Simulation summary

tetragonal Sc₄Zr₂Al₂ON in I4/mmm by HSE06 → near-Fermi-level density of states (DOS, window half-width ≈ 0.2 eV) 0.540 states/eV per atom
rhombohedral Y₂GaTe in R3̄m by HISS → near-Fermi-level density of states (DOS, window half-width ≈ 0.2 eV) 0.322 states/eV per atom, ⟨vF⟩ 6.569 10⁵ m/s
tetragonal Mg₃Zr in P4/mmm by r²SCAN → near-Fermi-level density of states (DOS, window half-width ≈ 0.2 eV) 0.583 states/eV per atom, ⟨vF⟩ 5.210 10⁵ m/s, GH 34.18 GPa, VRH Young's modulus 84.59 GPa, C11 91.59 GPa, C12 33.88 GPa
orthorhombic TiWAl in Cmcm, fixed VWAl cell by HSE06 → near-Fermi-level density of states (DOS, window half-width ≈ 0.2 eV) 0.508 states/eV per atom
tetragonal ordered Zr₀.₅Ti₀.₅PdCuAl in P4̄m2 by MS-PBEl → near-Fermi-level density of states (DOS, window half-width ≈ 0.2 eV) 0.451 states/eV per atom
Ti2AlAg in P4/mmm by HSE06 (remark: doubtful: a missing or small moment may come from starting with too little spin, or none) → near-Fermi-level density of states (DOS, window half-width ≈ 0.2 eV) 0.828 states/eV per atom, ⟨vF⟩ 3.898 10⁵ m/s
VS2 in R-3m, +0.8% biaxial strain in the (0001) plane by TM → near-Fermi-level density of states (DOS, window half-width ≈ 0.2 eV) 0.452 states/eV per atom, ⟨vF⟩ 3.559 10⁵ m/s, spin polarisation in the vicinity of the Fermi level 1.42 %, maximum local spin moment 0.637 μB
trigonal Pt₃AuInSn in P3m1 by r²SCAN+SOC → near-Fermi-level density of states (DOS, window half-width ≈ 0.2 eV) 0.400 states/eV per atom
HfGeTe in P4/nmm by AM05 → near-Fermi-level density of states (DOS, window half-width ≈ 0.2 eV) 0.196 states/eV per atom
tetragonal SrMgPdGe₂ in I4̄m2, under +1.5% shear between [100] and [001] by PBEsol → near-Fermi-level density of states (DOS, window half-width ≈ 0.2 eV) 0.335 states/eV per atom, E_strain 0.716 meV/atom, σ_shear 0.749 GPa
tetragonal LaCoAl₅ in P4/mmm, pressurized to 6 GPa by N12-SX → near-Fermi-level density of states (DOS, window half-width ≈ 0.2 eV) 0.204 states/eV per atom
orthorhombic ordered AlSnSe₁.₅S₀.₅ in Fmm2, uniaxial strain ε = -3% along [010] by r²SCAN → near-Fermi-level density of states (DOS, window half-width ≈ 0.2 eV) 0.235 states/eV per atom, E_strain 2.235 meV/atom, uniaxial stress (tension positive) -1.037 GPa
CuAu-type NbIr by LDA → near-Fermi-level density of states (DOS, window half-width ≈ 0.2 eV) 0.786 states/eV per atom, ⟨vF⟩ 6.398 10⁵ m/s
Nb5Mo3 in P4/mmm, -1% biaxial strain in the (100) plane by PBEsol → near-Fermi-level density of states (DOS, window half-width ≈ 0.2 eV) 0.718 states/eV per atom, E_strain 4.517 meV/atom, ⟨σ∥⟩ (tension positive) -4.405 GPa
orthorhombic Ti₅Pb in Cmmm by r²SCAN → near-Fermi-level density of states (DOS, window half-width ≈ 0.2 eV) 1.131 states/eV per atom
monoclinic RuGe₂ in C2/m, pressurized to 20 GPa by PBEsol → near-Fermi-level density of states (DOS, window half-width ≈ 0.2 eV) 0.192 states/eV per atom
WTiSi2C4 in P3m1 by BLYP (remark: doubtful: the average over energy may be far from the value at the Fermi level itself, and can even change the other way) → near-Fermi-level density of states (DOS, window half-width ≈ 0.2 eV) 0.321 states/eV per atom
rhombohedral PdPtF₆ in R3̄, uniaxial strain ε = +0.5% along [0001] by PBEsol → near-Fermi-level density of states (DOS, window half-width ≈ 0.2 eV) 1.165 states/eV per atom, E_strain 0.029 meV/atom, uniaxial stress (tension positive) 0.187 GPa
rock-salt InAs in Fm3̄m, (001) biaxial strain, ε = -2% by AM05 → near-Fermi-level density of states (DOS, window half-width ≈ 0.2 eV) 0.553 states/eV per atom, ⟨vF⟩ 8.381 10⁵ m/s
tetragonal Ag₄Cu in I4/mmm by HSE12 → near-Fermi-level density of states (DOS, window half-width ≈ 0.2 eV) 0.213 states/eV per atom
monoclinic ordered Ge₀.₇₅Sn₀.₂₅C in Pm by r²SCAN → near-Fermi-level density of states (DOS, window half-width ≈ 0.2 eV) 0.229 states/eV per atom
hexagonal V₆Ge₂P in P6̄2m by r²SCAN-L → near-Fermi-level density of states (DOS, window half-width ≈ 0.2 eV) 1.047 states/eV per atom
Ti2ZrS4Se2 in P3m1, -1% biaxial strain in the (0001) plane by r²SCAN+D3(BJ) → near-Fermi-level density of states (DOS, window half-width ≈ 0.2 eV) 0.128 states/eV per atom, E_strain 2.184 meV/atom, ⟨σ∥⟩ (tension positive) -1.582 GPa
tetragonal TiNbVBi in I4/mmm, (100) biaxial strain, ε = -1% by PBEsol → near-Fermi-level density of states (DOS, window half-width ≈ 0.2 eV) 0.760 states/eV per atom, E_strain 2.851 meV/atom, ⟨σ∥⟩ (tension positive) -2.577 GPa